First-principles data

substrate-free Hf<sub>0.5</sub>Zr<sub>0.5</sub>O<sub>2</sub> film 3 cation layers thick, cut parallel to the (011) plane of the non-polar Pbcn crystal, pristine surface, alternating planes of hafnium and zirconium, indexed using lattice parameters 4.9, 5.7 and 5.2 Å by HSE06 on r2SCAN+rVV10 geometries (remark: this method missed its lab check; it may have no barrier to the lower form; only metastable; the k-mesh can miss a band edge) => ionisation energy from the bulk band edge (face with the higher vacuum level) 7.87 eV, IE from the bulk valence band edge (lower-E<sub>vac</sub> face) 7.42 eV
slab model of the tetragonal ZrO<sub>2</sub> (101) surface (P42/nmc, free-standing, 5 cation layers), indices for (a, b, c) = (3.6, 3.6, 5.2) Å, substitutional NH on O sites, 2 per 45 Å² on each side by r2SCAN+rVV10 (remark: the same calculation in HSE06 missed its lab check; sensitive to the arrangement of H; the k-mesh can miss a band edge) => average bulk-referenced IP of the two surfaces 6.68 eV
a free-standing (100) film of 8 cation layers cut from tetragonal (P42/nmc) HfO2, indexed on a 3.6 × 3.6 × 5.2 Å cell, with 1 HF taken up on each face per 37 Å² cell by one-shot HSE06 on r2SCAN+rVV10 orbitals and geometries (remark: this method missed its lab check; it may have no barrier to the lower form; sensitive to the arrangement of H; only metastable; the k-mesh can miss a band edge) => average bulk-referenced IP of the two surfaces 8.34 eV
free-standing GeO<sub>2</sub> in the rutile structure (P42/mnm, (100) slab, thickness = 6 cation layers), adsorbate-free by HSE06 on r2SCAN+rVV10 geometries (remark: this method missed its lab check; the k-mesh can miss a band edge) => average bulk-referenced IP of the two surfaces 9.57 eV
free-standing (100) film of 2 cation layers cut from body-centred tetragonal (P42/mnm) AlN, pristine surface, indexed using lattice parameters 5.3, 5.3 and 3.1 Å by r2SCAN+rVV10 (remark: not checked against measurements; the film left that phase as it relaxed, and what it became depends on the search; the k-mesh can miss a band edge) => ionization energy averaged over both surfaces 5.95 eV, electron affinity averaged over both surfaces 1.47 eV, computed electronic band gap (counting any surface states) 4.47 eV
(-201)-oriented freestanding β-Ga<sub>2</sub>O<sub>3</sub> (C2/m) film 6 cation layers thick, hkl for a 12.2 × 3.0 × 5.8 Å cell, 2×1 in-plane cell, +4 H<sub>2</sub>O per face per 45 Å² by one-shot HSE06 on r2SCAN+rVV10 orbitals and geometries (remark: this method missed its lab check; some molecules are loosely bound and turn easily; sensitive to the arrangement of H; the k-mesh can miss a band edge) => average bulk-referenced IP of the two surfaces 7.96 eV
substrate-free film of 5 cation planes cut parallel to (110) from a halite-type MgO crystal (Fm-3m), adsorbate-free by r2SCAN+rVV10 (remark: the same calculation in HSE06 missed its lab check; the k-mesh can miss a band edge) => average bulk-referenced IP of the two surfaces 6.14 eV